{"compound": "VTlHCl6", "space_group": "P1", "method": "r2SCAN+U+rVV10", "magnetization [T]": 0.051}